Calculated properties

Within rev-vdW-DF2, Pt(cyclo[CH2CH2CHCHCH2CHCHCH])(CH3)2 adsorbed on Si-terminated PtSi(011) (axes b < a < c) is found to have a shortest interfacial Pt–Si bond, adsorbate Pt to surface Si of 2.47 Å, a shortest interfacial C–Si bond, adsorbate C to surface Si of 1.93 Å, a length of the longest Pt-C bond within the adsorbed species of 2.38 Å and a max. C-C bond length (adsorbate) of 1.55 Å.